Computed values

a Wulff-shaped particle of brookite (Pbca) TiO2, with water at a chemical potential of -1.5 eV from a free molecule's energy at 0 K, from bulk and surface energies alone by r²SCAN+rVV10 (remark: this method missed its lab check; probably wrong, as the bulk phases come out in the wrong order) → equivalent sphere diameter above which it is more stable than the rutile (P42/mnm) phase (at that phase's density) 7.2 nm